Computed values

Ge1 Ni3 Si2 (Pm, #6), -1% uniaxial strain along [001] by PBEsol (remark: doubtful: the k-mesh, or the interpolation on it, may be too coarse) -> E_strain 0.457 meV atom⁻¹, uniaxial stress (tension positive) -0.942 GPa
Co2 Fe3 Mn1 (P4/mmm, #123), -3% biaxial strain in the (001) plane by MEAM (force field) -> E_strain 9.305 meV atom⁻¹, mean in-plane stress (negative in compression) -3.497 GPa
Bi2 Sb4 Te9 (P3̄m1, #164), -1.5% biaxial strain in the (0001) plane by PET-MAD-S 1.6+D3(BJ) (machine-learned potential) -> E_strain 2.856 meV atom⁻¹, mean in-plane stress (negative in compression) -0.938 GPa
C4 Ta1 Ti1 V2 (P2/c, #13), +1.5% biaxial strain in the (100) plane by GFN1-xTB (tight binding) (remark: doubtful: it relaxed to a cell whose proportions differ from the given one's by over 8%) -> E_strain 7.637 meV atom⁻¹, mean in-plane stress (negative in compression) 9.110 GPa
Al1 In3 N6 Sc2 (P1, #1), -1.5% biaxial strain in the (010) plane by PBE -> E_strain 4.246 meV atom⁻¹, mean in-plane stress (negative in compression) -2.985 GPa
HfZr2S3Se3 (P3m1), -4.5% uniaxial strain along [11-20] by rev-vdW-DF2 -> E_strain 19.47 meV atom⁻¹, uniaxial stress (tension positive) -5.871 GPa
Ge7Si (Amm2), +6.75% shear strain between [001] and [100] by Tersoff (force field) -> E_strain 21.23 meV atom⁻¹, shear stress τ 4.483 GPa
perovskite-type RbNbO3 (Amm2), -4.5% biaxial strain in the (001) plane by PBE -> E_strain 49.41 meV atom⁻¹, mean in-plane stress (negative in compression) -12.44 GPa
C3 Hf2 Ti1 (P2/m, #10), -1.2% biaxial strain in the (001) plane by PET-OMat-S (machine-learned potential) -> E_strain 5.250 meV atom⁻¹, mean in-plane stress (negative in compression) -6.049 GPa
Ce1 Ni4 Si1 (Cmmm, #65), +1.5% biaxial strain in the (001) plane by PBE -> E_strain 4.591 meV atom⁻¹, mean in-plane stress (negative in compression) 3.253 GPa
Au1 Bi1 Cu1 Sn1 (P2/m, #10), -1.6% uniaxial strain along [010] by MACE-MPA-0 (machine-learned potential) -> E_strain 0.789 meV atom⁻¹, uniaxial stress (tension positive) -0.684 GPa
Al2O3 (R-3), +1.6% biaxial strain in the (0001) plane, other dimensions held by PET-OMat-S+D3(BJ) (machine-learned potential) -> E_strain 8.021 meV atom⁻¹, mean in-plane stress (negative in compression) 8.602 GPa
α-quartz SiO2 (P3221), +2.4% biaxial strain in the (0001) plane by Vashishta (force field) -> E_strain 3.278 meV atom⁻¹, mean in-plane stress (negative in compression) 1.681 GPa
L12 FeNi₃ (Pm3̄m, #221), +2% biaxial strain in the (001) plane by CHGNet 0.3.0 (machine-learned potential) -> E_strain 2.239 meV atom⁻¹, mean in-plane stress (negative in compression) 1.573 GPa
In3 N8 Sc4 Y1 (Pm, #6), +0.8% biaxial strain in the (001) plane by r2SCAN -> E_strain 1.928 meV atom⁻¹, mean in-plane stress (negative in compression) 3.441 GPa
Cs1 I6 Rb1 Sn1 (F4̄3m, #216), +0.75% biaxial strain in the (111) plane by PET-OMat-S (machine-learned potential) -> E_strain 0.271 meV atom⁻¹, mean in-plane stress (negative in compression) 0.107 GPa
Co5 Fe7 Ni2 (Cmmm, #65), +2.25% shear strain between [100] and [001] by PET-OMat-S (machine-learned potential) -> E_strain 2.033 meV atom⁻¹, shear stress τ 2.520 GPa
zinc-blende AlAs (F-43m), +6.75% shear strain between [110] and [001] by PBE -> E_strain 17.38 meV atom⁻¹, shear stress τ 3.492 GPa
Hf3 Pb1 Se8 (Cmmm, #65), +0.75% uniaxial strain along [010] by SevenNet-l3i5 (machine-learned potential) -> E_strain 0.380 meV atom⁻¹, uniaxial stress (tension positive) 0.571 GPa
6H-ZnSe, +3% uniaxial strain along [1-100] by Stillinger-Weber (force field) -> E_strain 4.912 meV atom⁻¹, uniaxial stress (tension positive) 2.408 GPa
Cd2Zn3S3Te2 (R3m), +1% biaxial strain in the (11-20) plane by CHGNet 0.3.0+D3(BJ) (machine-learned potential) -> E_strain 0.649 meV atom⁻¹, mean in-plane stress (negative in compression) 0.463 GPa
RuO2 (P42/mnm), +1% biaxial strain in the (001) plane by GFN1-xTB (tight binding) -> E_strain 2.141 meV atom⁻¹, mean in-plane stress (negative in compression) 2.836 GPa
Ge2 Sb1 Sc1 Te5 (P3m1, #156), -1% biaxial strain in the (0001) plane by rev-vdW-DF2 -> E_strain 1.574 meV atom⁻¹, mean in-plane stress (negative in compression) -0.848 GPa
O3-NaScO₂, +4.5% biaxial strain in the (0001) plane by rev-vdW-DF2 -> E_strain 43.44 meV atom⁻¹, mean in-plane stress (negative in compression) 12.32 GPa